{"compound": "InI", "system": "(001) film, about 12 Å thick", "method": "HSEsol", "E_vac − E_VBM [eV]": 5.51}
{"compound": "Co", "space_group": "Fm-3m", "system": "(110) surface, 8.7 Å film", "method": "DFT (PBE)", "density of states within about 0.2 eV of the Fermi energy [states/eV per atom]": 1.162, "degree of spin polarisation around EF [%]": -74.08, "highest spin moment of any atom [μB]": 1.835}
{"compound": "InTe", "system": "free-standing 2D crystal", "method": "DFT (PBE)", "EA [eV]": 3.72}
{"compound": "lonsdaleite Ge", "system": "In_{Ge}, on 1 of 36 sublattice sites", "method": "DFT (r2SCAN)", "remark": "doubtful: it includes the strain energy of another functional's geometry", "substitution energy E_sub [eV]": 0.58}
{"compound": "TiCuAl3", "space_group": "P3m1, No. 156", "method": "DFT (PBE)", "density of states within about 0.2 eV of the Fermi energy [states/eV per atom]": 0.604}
{"compound": "KNaLi2Te2", "space_group": "Pmma", "system": "(110) surface, 7.0 Å film", "method": "hybrid DFT (HSE06)", "E_vac − E_VBM [eV]": 4.92}
{"compound": "ordered HgSe0.5Te0.5", "space_group": "R3m, No. 160", "system": "V_{Se} (q = 0), 28-atom supercell, referenced to the pure elements", "method": "DFT (PBEsol)", "formation energy [eV]": 1.34}
{"compound": "ScAl3N4", "space_group": "P3m1", "system": "(11-20) surface, 6.4 Å film", "method": "hybrid DFT (HSE06)", "E_vac − E_VBM [eV]": 5.78}
{"compound": "HfTiN", "space_group": "Cmmm, No. 65", "system": "(010)-oriented surface, slab thickness = 11.2 Å", "method": "DFT (PBE)", "E_surf [J/m^2]": 2.63}
{"compound": "ordered Cd2.5Zn0.5PAs", "space_group": "Cmmm, No. 65", "method": "DFT (PBEsol)", "cell parameter a [Å]": 8.256, "b lattice parameter [Å]": 8.328, "unit cell dimension c [Å]": 6.730, "density [g/cm^3]": 6.024, "average nearest-neighbor distance [Å]": 2.516, "mean nearest-neighbour (NN) distance of arsenic for a coordination number of 6 [Å]": 2.773}
{"compound": "BiSbSe2Te", "space_group": "C2/m, No. 12", "method": "PBE+D3(BJ)", "volume [A^3/atom]": 29.0}
{"compound": "orthorhombic PtSi", "space_group": "Pnma, No. 62", "system": "(100)-oriented surface, slab thickness = 5.7 Å", "method": "RPBE", "density of states within about 0.2 eV of the Fermi energy [states/eV per atom]": 0.569}